DFT results

Q: What does rev-vdW-DF2 give for the band of the Mo-Cl stretch of Cl bonded to Mo (one mode per cell) at the reacting site after the step O-MoCl4* + AlEt3 → O-MoEtCl3* + AlEt2Cl (earlier: MoCl5 binds at O-H and loses Cl as HCl) on (101) surface of α-cristobalite SiO2 with 4.9 Q³ silanols/nm² (computational cell 1.6 nm² in area) (remark: not checked against measurements; the product may have lower forms; less sure, as it couples to atoms that were held)?
A: The IR intensity per cell with the field normal to the surface is 12 km/mol.

Q: What does GGA-PBEsol give for the band of the skeletal bend at C bonded to four Si (mixed with the motion of the slab's own bonds; symmetric Si-C stretch of C bonded to four Si; one mode per cell) at the reacting site after the step Si2H6(g) → Si2H5* + H* (at the two atoms of one dimer (bare Si and bare C)) on bare silicon (001) surface with a 2×1 reconstruction (computational cell 2.4 nm² in area) (remark: not checked against measurements; the product may have lower forms)?
A: The IR intensity per cell with the field normal to the surface is 0.0 km/mol.

Q: What does GGA-PBEsol give for the band of the skeletal bend at Si bonded to C, N and two O (mixed with the skeletal bend at CH bonded to two C; the 3rd highest in wavenumber of 3 such; one mode per cell) at the reacting site after the step N-H* + SiPh(OMe)3 → N-SiPh(OMe)2* + MeOH on β-Si3N4(0001) with 6.0 NH2/nm² and 6.0 NH/nm² (computational cell 1.5 nm² in area) (remark: not checked against measurements; the product may have lower forms; less sure, as it couples to atoms that were held; rough, from few k-points)?
A: The in-plane IR intensity per cell (x + y) is 0.4 km/mol.

Task: estimate the r²SCAN+rVV10 result for the band of the O-H stretch of OH bonded to Ga and In (one mode per cell) at the reacting site before the step O-H* + ZnEt2 → O-ZnEt* + C2H6 on a-InGaZnO4 terminated by OH at an areal density of 6.9 nm⁻² (computational cell 1.2 nm² in area) (remark: not checked against measurements; one small patch, and a learned potential made the glass).
Answer: IR intensity per cell with the field normal to the surface 30 km/mol

Task: estimate the r²SCAN+rVV10 result for the band of the skeletal bend at N bonded to two C, Hf and Ru (one mode per cell) at the reacting site after the step Hf(NMe2)4 → Hf(NMe2)3* + NMe2* on Ru(0001), with a quarter layer of O in hcp hollows (2×2) (computational cell 1.0 nm² in area) (remark: not checked against measurements; the product may have lower forms).
Answer: IR intensity per cell with the field normal to the surface 1.6 km/mol

Task: estimate the GGA-PBEsol result for the band of the Hf-O stretch of OH bonded to Al and Hf (one mode per cell) at the reacting site after the step O-H* + AlEt3 → O-AlEt2* + C2H6 on HfO2(-111) (monoclinic, hydroxylated, terminal OH 2.3/nm², bridging OH 2.3/nm²) (computational cell 1.3 nm² in area) (remark: not checked against measurements; the product may have lower forms; rough, from few k-points).
Answer: in-plane IR intensity per cell (x + y) 0.4 km/mol

Q: What does GGA-PBEsol give for the band of the C-C stretch of CH3 bonded to C (mixed with the antisymmetric deformation of CH3 bonded to C; one mode per cell) at the reacting site after the step Pt(MeCp)Me3 → Pt(MeCp)Me2* + Me* on uncovered (111) face of iridium (computational cell 1.0 nm² in area) (remark: not checked against measurements; other bonds also changed, which the equation doesn't show; the product may have lower forms)?
A: The IR intensity per cell with the field normal to the surface is 5.4 km/mol.